First-principles data

Crystal; Symmetry; System; Functional; Remark; ¹¹⁹Sn isotropic hyperfine parameter [MHz]; Axial component b of the tin-119 hyperfine tensor (A∥ = A_iso + 2b) [MHz]
rutile SnO2; P42/mnm; Ga on Sn's site next to Ga on Sn's site, charge -1, spin 1/2, about Cs symmetry, nucleus: Sn with 6 O at 2.05 to 2.09 Å, 3.76 Å from the atom with the most spin; PBEsol on HSE06 geometries; the isotropic part lacks core polarization; 26.6; -0.31